Relaxed structures from a DFT study of these cases:
- C on O's site with added H near the interface of amorphous HfO2 on amorphous In2O3
- C on O's site near the interface of amorphous HfO2 on amorphous In2O3

They can include metastable forms and reference structures, such as a clean host or a free molecule. Learned potentials proposed many of the starting structures, and made any amorphous part.

A periodic cell (CHHf40In52O157, charge +6, net moment 1 μB), relaxed in HSE06:
251
Lattice="11 0 0 0 11 0 0 0 26.2338" pbc="T T T"
O 7.704 3.688 0.017
O 10.861 9.404 0.033
O 9.435 6.911 0.178
Hf 7.699 8.086 0.236
In 2.023 5.413 0.336
O 5.809 9.405 0.305
O 10.882 4.42 0.425
Hf 5.815 5.283 0.384
O 4.054 6.25 0.455
In 9.701 0.064 0.642
O 1.105 0.78 0.597
O 7.712 0.937 0.749
In 4.157 8.235 0.939
O 2.643 3.514 1.089
O 2.454 9.439 1.196
In 5.848 0.226 1.523
In 0.692 2.721 1.485
O 6.84 6.841 1.595
O 8.503 9.433 1.566
O 3.856 1.147 1.688
In 9.968 5.673 1.84
In 0.596 8.388 1.77
O 9.924 1.687 2.02
In 7.998 2.728 2.08
O 1.594 6.498 2.135
O 5.507 4.56 2.25
In 2.188 0.159 2.515
O 6.165 1.933 2.715
In 4.249 2.968 2.824
O 8.503 4.632 2.836
O 10.165 7.4 2.987
O 4.42 7.719 3.007
O 0.363 4.538 3.135
O 0.531 9.988 3.193
O 1.368 1.943 3.41
In 6.84 5.793 3.361
O 6.033 10.172 3.445
In 7.934 9.12 3.482
In 2.985 6.392 3.626
In 10.266 1.194 4.076
O 8.338 2.117 4.136
O 3.303 4.477 4.322
O 7.865 7.337 4.453
O 3.043 10.487 4.506
In 4.595 9.042 4.621
In 6.585 0.998 4.679
O 4.513 2.136 4.755
In 1.386 3.628 4.869
In 10.24 6.748 4.919
O 8.381 10.567 4.873
In 1.246 9.535 5.169
O 6.5 5.014 5.26
O 2.636 7.751 5.251
O 10.507 2.901 5.407
O 10.998 0.207 5.741
In 8.496 3.565 5.652
O 0.842 5.588 5.814
In 4.981 3.806 5.993
O 10.696 8.44 6.007
In 3.465 0.964 6.11
O 9.065 5.56 6.158
O 5.472 8.016 6.172
O 6.821 2.499 6.305
In 7.15 6.707 6.374
O 5.542 10.955 6.413
O 1.893 2.498 6.63
In 9.335 9.925 6.562
In 2.508 6.443 6.914
In 0.007 1.724 7.313
O 4.215 5.285 7.34
O 7.959 8.473 7.424
O 4.348 2.395 7.545
O 1.694 9.959 7.491
In 10.556 5.049 7.598
O 9.445 3.218 7.728
In 5.986 9.325 7.738
C 2.746 10.657 7.728
In 6.164 1.461 7.971
O 10.03 0.025 8.242
O 1.564 4.98 8.297
O 7.322 5.766 8.434
In 2.817 3.348 8.537
O 10.489 7.017 8.578
O 2.098 7.588 8.7
In 0.357 9.062 8.936
O 3.265 10.763 8.86
O 6.923 10.821 8.973
O 5.229 7.922 9.105
In 5.347 5.665 9.167
In 8.497 7.404 9.184
H 2.897 7.87 9.175
O 6.476 2.967 9.327
O 1.254 2.115 9.377
In 8.363 3.765 9.516
O 10.245 4.659 9.909
In 8.721 0.072 10.038
In 0.973 6.076 9.979
O 9.538 9.115 9.985
O 4.021 4.245 10.073
In 2.139 0.654 10.644
O 9.256 2.007 10.642
O 1.197 9.88 10.68
In 0.161 3.046 11.022
In 5.39 2.833 11.123
O 7.631 7.558 11.082
In 5.192 8.12 11.133
O 3.126 7.383 11.226
O 5.478 6.065 11.338
O 3.737 1.575 11.44
O 7.473 4.248 11.433
O 0.176 7.18 11.518
O 1.538 4.784 11.582
O 6.638 1.414 12.024
In 3.551 5.433 11.975
In 9.368 8.362 12.005
In 1.665 8.519 12.175
O 8.567 10.375 12.174
O 1.087 1.633 12.398
In 8.251 2.68 12.513
In 7.324 5.999 12.525
O 10.179 3.676 12.871
O 5.556 8.982 12.927
O 4.529 3.752 12.981
In 10.927 5.584 12.966
In 6.658 10.69 13.106
In 2.918 2.402 13.237
O 9.172 6.728 13.341
O 10.936 9.008 13.397
O 2.988 9.172 13.566
In 9.907 10.754 13.802
O 3.749 6.159 14.029
O 9.169 1.63 14.061
O 1.564 3.857 14.211
O 7.108 3.375 14.269
O 6.459 6.003 14.407
O 3.629 1.045 14.632
Hf 0.021 2.648 14.616
O 0.643 6.385 14.741
Hf 4.36 8.123 14.703
Hf 5.382 4.282 14.841
O 8.752 9.245 14.782
In 2.166 10.524 14.867
O 0.419 0.595 15.013
O 6.816 0.374 15.09
Hf 10.379 7.982 15.306
Hf 2.35 5.496 15.484
O 6.112 8.424 15.551
Hf 7.883 2.192 15.731
O 9.627 3.606 15.713
O 1.131 8.889 15.735
O 3.553 3.869 15.853
O 3.773 9.761 16.105
O 9.095 6.481 16.234
Hf 4.861 0.645 16.266
Hf 7.053 6.849 16.34
O 3.285 7.192 16.266
O 5.847 2.576 16.353
Hf 7.999 10.002 16.532
O 9.123 0.744 16.576
O 0.864 2.42 16.583
O 5.696 5.329 16.65
O 9.911 9.161 17.011
Hf 9.302 4.747 17.343
O 1.722 5.046 17.352
Hf 2.27 8.569 17.376
Hf 0.036 0.824 17.486
O 6.24 10.77 17.479
O 3.562 1.169 17.648
O 7.994 3.21 17.557
Hf 2.516 3.125 17.665
O 7.47 8.357 17.654
O 1.385 10.395 17.947
Hf 6.193 3.99 18.034
O 0.693 7.455 18.083
O 7.565 5.63 18.234
O 4.335 3.472 18.546
O 10.572 4.467 18.791
O 8.48 10.259 18.868
O 1.428 1.691 18.967
Hf 10.075 8.611 18.976
O 10.001 1.573 19.069
Hf 6.526 9.674 19.141
O 3.139 9.057 19.197
Hf 1.198 5.815 19.33
Hf 2.866 0.154 19.42
O 5.766 7.881 19.467
O 2.08 3.891 19.637
O 3.118 6.26 19.585
O 8.983 7.243 19.877
O 4.929 10.765 19.891
O 6.094 4.44 20.091
Hf 0.176 2.94 20.162
Hf 7.085 6.403 20.203
O 10.52 9.974 20.357
Hf 8.903 0.557 20.476
Hf 4.059 3.683 20.528
Hf 3.974 7.667 20.531
O 0.421 7.486 20.57
O 7.199 1.802 20.656
O 3.632 1.708 20.812
O 7.149 10.25 21.091
O 0.248 4.919 21.19
O 8.386 5.121 21.248
O 1.935 10.733 21.257
O 9.572 2.438 21.41
Hf 5.597 0.786 21.511
O 5.417 6.587 21.478
Hf 9.847 6.522 21.806
Hf 0.833 9.094 21.79
Hf 7.421 3.5 21.873
O 1.076 2.443 22.002
O 3.154 4.672 22.004
O 7.751 7.561 22.01
O 2.729 8.081 22.071
O 5.35 2.858 22.162
O 9.287 0.088 22.433
O 9.992 8.47 22.654
Hf 2.504 1.084 22.816
O 4.273 10.933 22.753
Hf 8.036 9.502 22.912
Hf 1.298 4.416 22.976
O 6.431 4.784 23.238
O 0.686 6.467 23.191
Hf 10.242 1.715 23.317
Hf 6.349 6.82 23.35
O 6.79 0.337 23.6
O 8.254 2.881 23.621
Hf 4.416 4.36 23.636
O 6.141 8.857 23.645
O 0.849 0.533 23.85
O 9.268 6.163 23.827
O 4.431 6.44 23.845
O 3.001 2.784 23.859
O 1.115 8.973 23.893
O 10.827 3.563 24.043
Hf 2.565 7.294 24.011
O 2.471 5.173 24.504
Hf 5.045 10.335 24.546
Hf 10.448 7.739 24.69
O 8.615 8.903 24.808
O 3.177 0.406 24.894
O 9.35 1.108 25.072
Hf 7.397 1.734 25.113
In 9.275 4.521 25.085
O 3.48 8.88 25.053
O 6.746 6.603 25.355
O 4.961 3.801 25.524
Hf 1.686 10.194 25.484
O 5.495 1.052 25.685
O 1.23 7.214 25.727
In 3.599 2.168 25.948

A periodic cell (CHHf40In52O157, charge +3), relaxed in HSE06:
251
Lattice="11 0 0 0 11 0 0 0 26.2338" pbc="T T T"
O 7.849 3.657 0.009
O 10.897 9.497 0.022
Hf 7.75 8.09 0.241
O 9.572 7.144 0.271
Hf 5.771 5.374 0.351
O 5.814 9.391 0.369
O 0.037 4.538 0.453
In 1.894 5.607 0.456
O 4.028 6.303 0.463
In 9.841 0.228 0.639
O 1.081 0.842 0.588
O 7.754 0.889 0.764
O 2.759 3.63 1.004
O 2.724 9.684 1.094
In 4.125 8.204 1.2
In 5.767 0.282 1.448
In 0.811 2.88 1.444
O 3.841 1.247 1.633
O 6.747 6.929 1.589
O 8.695 9.351 1.664
In 10.842 8.279 1.84
O 9.963 1.946 1.936
O 1.635 7.153 1.989
In 7.981 2.796 2.058
O 5.663 4.513 2.151
In 2.168 0.144 2.455
O 6.173 1.944 2.698
In 4.274 3.013 2.738
O 1.067 4.689 2.971
O 0.298 10.119 3.085
O 8.33 4.593 3.196
O 4.316 7.44 3.21
O 1.423 1.921 3.341
In 6.569 5.923 3.429
In 7.609 9.246 3.365
O 5.735 10.193 3.401
In 10.237 5.325 3.605
In 2.453 6.339 3.701
O 10.152 7.419 3.674
In 10.372 1.402 3.962
O 8.353 1.922 4.112
O 3.552 4.443 4.202
O 7.261 7.584 4.433
O 2.841 10.463 4.457
In 6.474 0.946 4.625
O 4.446 1.966 4.721
In 1.645 3.549 4.723
In 4.322 8.925 4.675
O 10.511 3.379 4.907
In 0.94 9.517 4.989
O 8.046 10.39 5.029
O 2.351 7.923 5.237
In 8.344 3.67 5.348
O 6.434 5.077 5.389
O 1.356 5.535 5.595
In 9.046 7.579 5.553
O 10.896 0.47 5.741
O 9.298 5.552 5.652
In 4.883 3.714 5.847
In 3.371 0.809 6.144
O 6.81 2.524 6.172
O 10.512 8.858 6.415
O 1.951 2.514 6.549
O 4.798 8.053 6.502
O 5.42 10.912 6.508
In 9.199 10.527 6.701
In 2.711 6.6 6.909
In 10.792 5.023 6.989
In 6.088 6.411 7.04
O 4.269 5.236 7.21
O 7.729 7.948 7.156
In 0.246 1.832 7.481
O 4.368 2.349 7.535
O 9.676 3.24 7.544
In 6.245 1.44 7.797
In 6.008 9.333 7.842
C 2.373 10.534 7.811
O 1.574 4.935 8.172
O 7.689 10.89 8.189
O 10.281 6.58 8.304
O 10.393 0.195 8.386
In 2.962 3.469 8.54
O 7.352 5.155 8.581
In 0.512 9.231 8.577
O 2.02 7.562 8.705
O 3.04 10.856 8.791
O 5.964 7.519 8.937
In 8.378 7.155 9.013
O 1.367 2.208 9.434
In 8.642 3.596 9.385
H 2.69 7.644 9.459
O 6.558 2.403 9.603
O 9.635 8.925 9.591
In 0.742 5.955 9.772
O 5.596 10.075 9.887
In 8.973 10.95 9.948
O 3.978 4.242 10.141
In 5.951 4.598 10.058
O 10.242 4.572 10.202
O 9.319 1.924 10.642
In 2.007 0.622 10.676
O 1.056 9.871 10.66
In 5.526 0.919 10.804
O 3.327 7.5 10.946
In 5.415 8.119 10.87
O 7.868 7.414 11.029
In 0.245 3.05 11.141
O 7.623 4.262 11.363
O 0.371 7.131 11.431
O 3.689 1.375 11.481
O 1.587 4.797 11.549
O 5.595 6.079 11.529
In 9.636 8.282 11.721
In 3.589 5.485 11.887
In 1.857 8.507 12.019
O 8.857 10.24 11.976
O 6.8 0.985 12.345
O 1.107 1.602 12.477
In 8.185 2.588 12.45
In 7.464 6.029 12.595
O 10.178 3.672 12.934
In 0.039 5.555 12.924
O 5.708 8.763 12.875
O 4.478 3.881 13.131
In 3.034 2.445 13.223
O 9.333 6.817 13.329
O 0.081 8.962 13.312
O 3.096 9.288 13.436
In 7.091 10.185 13.37
In 10.152 10.776 13.594
O 3.542 6.394 13.855
O 9.235 1.565 14
O 7.195 3.319 14.221
O 1.607 3.863 14.186
O 6.484 5.956 14.429
Hf 0.072 2.645 14.591
Hf 4.424 8.156 14.558
O 8.773 9.412 14.642
O 3.659 1.09 14.655
Hf 5.474 4.194 14.846
O 0.623 6.327 14.784
In 2.227 10.524 14.82
O 0.485 0.588 15.018
O 6.899 0.337 15.172
Hf 10.402 7.959 15.159
Hf 2.41 5.53 15.437
O 6.209 8.437 15.458
Hf 7.963 2.147 15.701
O 9.677 3.565 15.708
O 1.181 8.854 15.66
O 3.605 3.916 15.863
O 3.842 9.76 16.023
Hf 4.924 0.628 16.243
O 9.057 6.462 16.155
O 3.393 7.195 16.224
O 5.914 2.562 16.318
Hf 7.048 6.849 16.355
Hf 8.066 10.018 16.547
O 9.207 0.744 16.598
O 0.952 2.449 16.554
O 5.739 5.298 16.672
O 9.901 9.035 16.908
Hf 9.336 4.755 17.3
O 1.784 5.081 17.325
Hf 2.325 8.557 17.307
Hf 0.126 0.87 17.467
O 8.044 3.205 17.525
O 6.282 10.777 17.512
O 3.634 1.153 17.638
Hf 2.586 3.171 17.634
O 7.465 8.368 17.634
O 1.415 10.391 17.889
Hf 6.261 3.983 18.049
O 0.761 7.474 18.063
O 7.626 5.623 18.249
O 4.404 3.448 18.543
O 10.62 4.489 18.74
O 8.55 10.252 18.817
O 1.496 1.709 18.944
Hf 10.134 8.615 18.939
O 10.068 1.594 19.05
O 3.188 9.072 19.126
Hf 6.58 9.667 19.143
Hf 1.243 5.838 19.313
Hf 2.928 0.162 19.399
O 5.814 7.872 19.435
O 2.137 3.916 19.605
O 3.159 6.296 19.56
O 9.007 7.295 19.858
O 4.967 10.71 19.939
Hf 0.232 2.97 20.144
O 6.132 4.466 20.093
Hf 7.136 6.42 20.222
O 10.566 9.994 20.315
Hf 8.958 0.577 20.448
Hf 4.104 3.669 20.525
O 0.438 7.51 20.534
Hf 4.02 7.704 20.497
O 7.227 1.803 20.613
O 3.683 1.703 20.78
O 0.292 4.94 21.144
O 7.224 10.254 21.06
O 1.969 10.757 21.228
O 8.449 5.146 21.255
O 9.606 2.471 21.359
Hf 5.65 0.78 21.544
O 5.459 6.653 21.482
Hf 7.458 3.507 21.846
Hf 9.902 6.549 21.835
Hf 0.875 9.12 21.767
O 1.114 2.493 21.98
O 3.202 4.699 21.973
O 7.81 7.567 22.022
O 2.77 8.112 22.02
O 5.386 2.855 22.142
O 9.324 0.129 22.401
O 10.024 8.522 22.637
Hf 2.505 1.096 22.823
O 4.285 10.95 22.757
Hf 8.063 9.555 22.912
Hf 1.332 4.459 22.984
O 0.738 6.507 23.092
O 6.457 4.81 23.171
Hf 10.243 1.793 23.302
Hf 6.411 6.836 23.357
O 6.803 0.334 23.549
O 8.218 2.791 23.535
Hf 4.446 4.396 23.619
O 6.162 8.866 23.63
O 0.844 0.612 23.825
O 3.029 2.823 23.825
O 1.163 9.052 23.842
O 9.357 6.24 23.907
O 4.506 6.451 23.887
O 10.79 3.658 24.003
Hf 2.61 7.32 23.98
O 2.497 5.217 24.495
Hf 5.038 10.313 24.549
Hf 10.488 7.868 24.686
O 8.603 8.983 24.805
O 3.174 0.453 24.875
O 9.374 1.145 25.048
O 3.524 8.908 24.961
Hf 7.444 1.772 25.115
O 6.897 6.575 25.349
In 9.473 4.728 25.354
O 5.066 3.823 25.474
Hf 1.768 10.162 25.537
O 5.526 1.067 25.645
O 1.277 7.303 25.578
In 3.619 2.235 25.895

A periodic cell (CHf40In52O157, charge +6), relaxed in r2SCAN:
250
Lattice="11 0 0 0 11 0 0 0 26.2338" pbc="T T T"
O 7.753 3.69 0.044
O 10.937 9.348 0.036
O 9.565 6.83 0.204
Hf 7.825 7.989 0.242
In 2.014 5.319 0.259
O 5.902 9.344 0.29
O 10.952 4.34 0.401
Hf 5.904 5.189 0.391
O 4.102 6.128 0.411
In 9.805 0.062 0.645
O 1.141 0.693 0.668
O 7.803 0.949 0.786
In 4.236 8.135 0.854
O 2.72 3.436 1.099
O 2.522 9.346 1.214
In 5.957 0.134 1.53
O 8.609 9.402 1.501
In 0.766 2.655 1.64
O 6.982 6.741 1.594
O 3.924 1.014 1.687
In 0.609 8.343 1.814
In 10.176 5.528 2.001
O 1.597 6.49 1.998
O 10.013 1.555 2.164
In 8.105 2.643 2.201
O 5.469 4.505 2.251
In 2.32 0.005 2.595
O 6.175 1.889 2.717
In 4.24 2.841 2.849
O 8.537 4.572 2.94
O 4.616 7.469 2.876
O 0.429 4.217 3.048
O 10.146 7.372 3.075
In 3.097 6.101 3.342
O 0.628 9.886 3.338
In 6.826 5.729 3.372
In 8.168 8.982 3.425
O 6.21 10.043 3.476
O 1.546 1.723 3.607
In 10.455 0.859 4.167
O 8.293 1.937 4.236
O 3.303 4.264 4.304
In 4.66 8.791 4.469
O 7.874 7.279 4.567
O 3.204 10.29 4.568
In 6.511 0.929 4.656
O 8.987 10.407 4.662
O 4.471 1.866 4.818
In 1.209 3.606 4.818
O 2.672 7.452 4.881
In 10.053 6.759 5.06
O 6.357 4.919 5.227
In 1.396 9.183 5.264
O 10.465 2.515 5.521
In 8.472 3.371 5.71
O 0.689 5.531 5.815
In 2.917 0.992 5.983
In 4.85 3.65 5.988
O 0.95 0.154 6.058
O 5.391 7.843 6.135
O 10.438 8.499 6.178
O 8.989 5.396 6.305
O 6.676 2.525 6.44
In 7.031 6.499 6.417
O 6.642 10.674 6.431
In 8.702 9.844 6.619
O 1.72 2.813 6.785
In 2.468 6.484 6.79
O 3.988 5.086 7.329
O 1.962 8.416 7.27
In 0.006 1.558 7.473
O 4.105 2.115 7.549
In 10.648 4.76 7.554
O 7.821 8.152 7.611
O 3.902 10.402 7.687
O 9.421 3.042 7.825
In 5.809 9.104 7.76
In 5.965 1.189 7.89
In 0.316 9.227 8.148
O 9.896 10.808 8.078
O 1.472 5.357 8.444
O 7.084 5.505 8.467
In 2.691 3.474 8.58
C 3.181 10.432 8.736
O 1.935 10.791 8.688
O 4.803 7.763 8.934
In 5.101 5.719 9.11
O 6.589 10.536 9.14
In 8.57 6.994 9.218
In 8.13 3.735 9.403
O 10.47 7.872 9.416
O 1.076 2.19 9.477
O 6.63 2.262 9.541
O 9.775 5.178 9.533
O 3.653 10.26 9.926
O 4.087 4.114 10.026
In 0.667 6.315 10.205
In 7.811 0.477 10.46
O 9.166 2.131 10.723
In 1.909 0.597 10.825
In 4.373 8.4 10.849
O 2.432 7.405 10.955
O 7.762 7.446 11.033
In 0.077 3.134 11.108
In 5.288 2.74 11.177
O 1.484 4.636 11.204
O 5.021 6.355 11.202
O 7.086 4.228 11.338
O 3.486 1.697 11.54
O 0.673 10.147 11.566
In 3.274 5.421 11.863
O 6.616 1.239 12.133
O 10.78 6.853 12.1
O 8.526 10.246 12.173
In 6.746 6.107 12.316
In 9.147 8.212 12.352
In 8.148 2.802 12.534
O 5.403 8.915 12.537
O 0.854 1.768 12.634
In 1.377 8.281 12.576
O 10.018 3.81 12.804
O 4.489 3.92 12.98
In 10.421 10.998 13.087
In 6.637 10.396 13.347
In 2.892 2.554 13.357
O 2.963 9.321 13.416
O 2.966 6.564 13.627
In 10.118 5.572 13.735
O 8.308 6.68 13.719
O 10.667 8.934 13.715
O 9.222 1.607 13.954
O 7.161 3.596 14.208
O 1.485 3.948 14.204
O 5.657 6.336 14.183
Hf 4.304 8.105 14.414
Hf 0.029 2.596 14.627
O 3.731 1.18 14.663
Hf 5.41 4.365 14.888
O 6.117 8.816 14.941
In 2.303 10.639 14.887
O 0.453 0.535 14.959
O 0.437 6.446 15.013
O 6.932 0.487 15.148
O 8.637 8.966 15.153
Hf 2.256 5.606 15.399
O 9.662 3.854 15.537
Hf 7.944 2.306 15.652
O 3.601 4.057 15.742
Hf 7.276 7.319 15.693
Hf 10.531 8.216 15.687
O 1.393 8.93 15.71
O 3.458 7.171 16.119
O 3.897 9.832 16.115
Hf 4.968 0.72 16.298
O 5.903 2.698 16.291
O 6.309 5.447 16.423
O 9.198 6.668 16.383
O 0.929 2.414 16.522
O 9.239 1 16.555
Hf 8.137 10.244 16.643
O 10.167 9.634 17.169
O 1.758 5.107 17.306
Hf 9.313 4.88 17.359
O 7.288 8.483 17.366
Hf 2.533 8.591 17.351
Hf 0.132 0.779 17.481
O 8.076 3.257 17.48
O 6.346 10.949 17.55
O 3.698 1.31 17.675
Hf 2.565 3.191 17.659
O 1.628 10.432 17.898
Hf 6.336 4.146 17.99
O 0.744 7.563 17.955
O 4.395 3.74 18.43
O 7.758 5.557 18.481
O 10.636 4.483 18.735
O 1.5 1.731 18.921
O 8.509 10.227 18.88
O 10.083 1.531 19.071
Hf 10.231 8.679 19.059
Hf 6.551 9.683 19.13
O 3.323 9.095 19.173
Hf 1.249 5.858 19.258
Hf 2.977 0.197 19.409
O 3.153 6.361 19.476
O 5.878 7.874 19.472
O 2.146 3.94 19.59
O 9.045 7.358 19.884
O 5.015 10.796 19.905
Hf 0.226 2.96 20.123
O 6.165 4.426 20.112
Hf 7.181 6.419 20.253
O 10.623 10.046 20.396
Hf 8.948 0.581 20.492
Hf 4.165 3.708 20.468
O 0.521 7.559 20.499
Hf 4.066 7.67 20.523
O 7.269 1.808 20.65
O 3.73 1.755 20.756
O 0.326 4.961 21.121
O 7.216 10.238 21.091
O 2.037 10.75 21.224
O 8.502 5.139 21.282
O 9.629 2.471 21.393
Hf 5.683 0.803 21.545
O 5.47 6.586 21.486
Hf 9.935 6.547 21.815
Hf 0.945 9.124 21.813
O 1.153 2.458 21.945
Hf 7.513 3.512 21.872
O 3.254 4.68 21.942
O 7.832 7.56 22.044
O 2.82 8.106 22.049
O 5.436 2.854 22.177
O 9.332 0.121 22.442
O 10.081 8.504 22.641
Hf 2.553 1.092 22.82
O 4.324 10.946 22.757
Hf 1.373 4.422 22.904
Hf 8.104 9.509 22.922
O 0.779 6.495 23.104
O 6.518 4.796 23.218
Hf 10.292 1.748 23.326
Hf 6.412 6.823 23.369
O 6.847 0.351 23.593
O 8.319 2.881 23.63
Hf 4.502 4.335 23.602
O 6.197 8.863 23.628
O 0.9 0.557 23.843
O 3.085 2.769 23.828
O 9.371 6.181 23.826
O 4.498 6.426 23.84
O 1.211 8.999 23.891
O 10.89 3.614 23.982
Hf 2.644 7.276 23.985
O 2.536 5.143 24.442
Hf 5.122 10.333 24.544
Hf 10.538 7.74 24.688
O 8.68 8.866 24.805
O 3.231 0.388 24.911
O 9.418 1.127 25.086
O 3.565 8.854 25.051
Hf 7.462 1.77 25.152
In 9.37 4.568 25.152
O 6.799 6.561 25.359
O 5.073 3.731 25.472
Hf 1.775 10.156 25.532
O 1.317 7.174 25.636
O 5.582 1.015 25.71
In 3.686 2.133 25.959

A periodic cell (CHHf40In52O157, charge +7), relaxed in r2SCAN:
251
Lattice="11 0 0 0 11 0 0 0 26.2338" pbc="T T T"
O 7.739 3.7 0.05
In 2.003 5.339 0.256
O 9.6 6.931 0.277
Hf 7.818 8.012 0.256
O 5.88 9.354 0.299
O 10.929 4.372 0.392
Hf 5.877 5.215 0.386
O 4.076 6.149 0.443
In 9.761 0.073 0.589
O 1.156 0.736 0.626
O 7.76 0.949 0.745
In 4.207 8.159 0.86
O 2.707 3.453 1.105
O 2.471 9.342 1.183
In 5.939 0.143 1.511
O 8.607 9.433 1.518
In 0.741 2.674 1.585
O 6.94 6.795 1.631
O 3.915 1.037 1.673
In 0.527 8.313 1.687
O 9.961 1.612 2.044
In 10.179 5.526 2.022
O 1.514 6.47 2.013
In 8.051 2.687 2.127
O 5.498 4.492 2.236
In 2.282 0.027 2.509
O 6.158 1.895 2.714
In 4.233 2.867 2.828
O 4.493 7.505 2.91
O 8.532 4.572 2.96
O 0.387 4.16 3.07
O 10.142 7.385 3.109
O 0.53 9.936 3.187
In 6.823 5.724 3.377
In 2.998 6.136 3.387
In 8.191 8.947 3.432
O 6.232 10.044 3.472
O 1.433 1.637 3.611
In 10.31 0.875 4.008
O 8.307 1.89 4.166
O 3.259 4.274 4.302
In 4.698 8.831 4.475
O 3.161 10.26 4.502
In 6.484 0.936 4.631
O 7.881 7.263 4.598
O 9.095 10.297 4.715
O 4.427 1.844 4.802
In 1.197 3.478 4.808
O 2.518 7.455 4.983
In 1.287 9.209 5.014
In 10.047 6.704 5.069
O 6.272 4.944 5.213
O 10.47 2.329 5.552
In 8.519 3.294 5.696
O 0.634 5.389 5.803
In 2.973 0.886 6.047
In 4.837 3.613 5.973
O 5.376 7.855 6.147
O 10.669 8.392 6.194
O 8.959 5.333 6.281
O 6.69 2.495 6.361
In 7.007 6.468 6.42
O 6.643 10.661 6.391
O 1.143 10.84 6.4
O 1.773 2.663 6.749
In 2.389 6.262 6.723
In 8.712 9.858 6.676
O 3.988 5.023 7.331
In 0.026 1.512 7.504
O 4.164 2.063 7.561
In 10.586 4.731 7.589
O 7.854 8.134 7.572
O 3.922 10.351 7.744
O 9.4 3.003 7.826
In 5.852 9.095 7.774
In 6.047 1.187 7.877
O 2.159 7.989 7.874
In 0.475 9.289 8.058
O 9.924 10.788 8.102
H 3.026 8.095 8.324
O 1.447 5.197 8.427
O 7.067 5.542 8.47
In 2.716 3.388 8.586
O 4.721 7.803 8.935
C 3.314 10.432 8.87
O 2.04 10.665 8.923
In 5.08 5.731 9.108
O 6.776 10.531 9.051
In 8.617 7.031 9.215
O 10.543 7.868 9.247
In 8.123 3.757 9.425
O 1.098 2.148 9.486
O 6.642 2.267 9.539
O 9.755 5.195 9.534
O 4.087 4.115 10.026
O 3.92 10.361 9.996
In 0.735 6.374 10.13
In 7.854 0.494 10.475
O 9.185 2.165 10.724
In 1.929 0.609 10.932
In 4.401 8.411 10.916
O 2.467 7.432 10.966
O 7.779 7.476 11.015
In 0.106 3.155 11.108
In 5.302 2.756 11.188
O 1.471 4.697 11.203
O 5.038 6.362 11.191
O 7.092 4.24 11.345
O 3.497 1.742 11.579
O 0.696 10.146 11.628
In 3.282 5.43 11.873
O 10.792 6.903 12.025
O 6.635 1.249 12.126
O 8.545 10.266 12.186
In 6.764 6.13 12.314
In 9.151 8.236 12.363
In 8.164 2.817 12.545
O 0.872 1.788 12.641
In 1.402 8.274 12.611
O 5.474 8.9 12.568
O 10.035 3.817 12.808
O 4.507 3.951 12.982
In 10.431 10.997 13.126
In 2.917 2.591 13.409
O 3.009 9.335 13.407
In 6.66 10.418 13.363
O 2.972 6.588 13.629
In 10.176 5.611 13.655
O 8.337 6.684 13.703
O 10.676 8.92 13.731
O 9.235 1.615 13.958
O 7.165 3.597 14.211
O 1.484 3.974 14.201
O 5.68 6.354 14.188
Hf 4.328 8.122 14.448
Hf 0.032 2.615 14.633
O 3.747 1.178 14.668
Hf 5.43 4.382 14.895
In 2.317 10.64 14.889
O 0.469 0.546 14.972
O 0.446 6.449 14.997
O 6.134 8.833 14.98
O 6.944 0.502 15.153
O 8.649 8.968 15.156
Hf 2.266 5.618 15.407
O 9.656 3.836 15.557
Hf 7.958 2.32 15.668
O 3.605 4.059 15.722
Hf 7.295 7.323 15.703
Hf 10.541 8.212 15.701
O 1.411 8.92 15.698
O 3.478 7.171 16.132
O 3.907 9.833 16.119
Hf 4.98 0.735 16.303
O 5.91 2.709 16.299
O 6.326 5.454 16.429
O 9.212 6.672 16.394
O 0.939 2.428 16.52
O 9.246 1 16.557
Hf 8.143 10.248 16.643
O 10.179 9.643 17.17
O 1.769 5.117 17.308
Hf 9.315 4.881 17.361
O 7.311 8.48 17.381
Hf 2.541 8.598 17.354
Hf 0.14 0.784 17.473
O 8.078 3.256 17.502
O 6.352 10.947 17.547
O 3.704 1.324 17.674
Hf 2.567 3.195 17.662
O 1.644 10.443 17.881
Hf 6.341 4.153 18
O 0.747 7.572 17.953
O 4.396 3.756 18.431
O 7.763 5.562 18.492
O 10.643 4.492 18.734
O 1.502 1.737 18.917
O 8.51 10.232 18.879
O 10.086 1.537 19.066
Hf 10.226 8.684 19.057
Hf 6.552 9.684 19.126
O 3.316 9.097 19.182
Hf 1.251 5.867 19.26
Hf 2.978 0.203 19.4
O 3.158 6.355 19.489
O 5.872 7.876 19.472
O 2.143 3.945 19.592
O 9.045 7.364 19.897
O 5.014 10.809 19.887
Hf 0.223 2.968 20.116
O 6.162 4.439 20.122
Hf 7.179 6.431 20.257
O 10.623 10.053 20.389
Hf 8.943 0.591 20.479
Hf 4.156 3.726 20.466
O 0.519 7.565 20.501
Hf 4.066 7.673 20.529
O 7.265 1.82 20.641
O 3.726 1.768 20.754
O 0.323 4.97 21.125
O 7.207 10.245 21.085
O 2.037 10.758 21.214
O 8.499 5.15 21.293
O 9.622 2.482 21.387
Hf 5.676 0.815 21.526
O 5.472 6.599 21.501
Hf 9.933 6.556 21.816
Hf 0.942 9.136 21.802
O 1.147 2.466 21.938
Hf 7.502 3.525 21.862
O 3.249 4.701 21.946
O 7.832 7.568 22.051
O 2.815 8.107 22.052
O 5.429 2.864 22.18
O 9.325 0.128 22.429
O 10.074 8.514 22.642
O 4.322 10.95 22.738
Hf 2.555 1.106 22.798
Hf 1.371 4.429 22.903
Hf 8.096 9.518 22.912
O 0.763 6.498 23.12
O 6.512 4.804 23.228
Hf 10.293 1.752 23.301
Hf 6.418 6.832 23.38
O 6.842 0.364 23.581
O 8.317 2.914 23.628
Hf 4.498 4.352 23.598
O 6.19 8.873 23.627
O 0.896 0.553 23.815
O 3.067 2.79 23.821
O 9.356 6.193 23.855
O 4.501 6.439 23.865
O 1.207 8.997 23.875
O 10.897 3.607 23.984
Hf 2.638 7.287 23.981
O 2.527 5.163 24.447
Hf 5.106 10.342 24.525
Hf 10.524 7.757 24.678
O 8.655 8.874 24.804
O 3.221 0.406 24.877
O 3.556 8.872 25.042
O 9.395 1.144 25.054
Hf 7.433 1.77 25.113
In 9.351 4.535 25.117
O 6.817 6.569 25.379
O 5.049 3.756 25.479
Hf 1.765 10.177 25.489
O 5.551 1.031 25.687
O 1.305 7.209 25.657
In 3.661 2.15 25.939
O 10.911 9.407 26.201
